compound & space group & system & functional & ⁶⁹Ga quadrupolar coupling constant C$_{Q}$ [MHz] & net spin within the atom's Voronoi cell [electrons] \\
\hline
wurtzite gallium mononitride & P6$_{3}$mc & Pt at an interstitial site ($\mathrm{Pt_{i}}$), charge +1, spin 1/2, about C1 symmetry, nucleus: Ga with 4 N at 1.90 to 1.95 Å, 3.63 Å from the atom with the most spin & r2SCAN on HSE06 geometries & -7.88 & 0.002 \\
β-gallium sesquioxide & C2/m & Cl–Be complex (ClO–BeGa), charge +1, spin 1/2, on the Ga site with 4 O at a mean 1.84 Å and the O site with 3 Ga at a mean 1.91 Å, about C1 symmetry, nucleus: Ga with 4 O at 1.81 to 1.89 Å, 3.16 Å from the atom with the most spin & r2SCAN on HSE06 geometries & 24.2 & -0.003 \\